Simulation summary

- TiCl4 adsorbate on the Al termination of Al3Ti(110) with an existing CH3CH(CH2)CH3 adlayer (3.6 CH3CH(CH2)CH3 nm⁻²), 1.4 nm² cell: r2SCAN+rVV10//rev-vdW-DF2 (remark: a rough estimate, and no saddle) energy to press the molecule through the layer, relative to the gas 0.43 eV
- SiH2Cl2 adsorbate on the Si termination of NbSi2(10-12) with an existing N(CH3)2 adlayer (3.9 N(CH3)2 nm⁻²), 1.53 nm² cell: optB88-vdW//rev-vdW-DF2 (remark: a rough estimate, and no saddle; the path's top lies elsewhere) energy to press the molecule through the layer, relative to the gas 0.16 eV